CuNi₂Co₂ (space group R3m) by r2SCAN → average volume per atom 10.8 Å³ per atom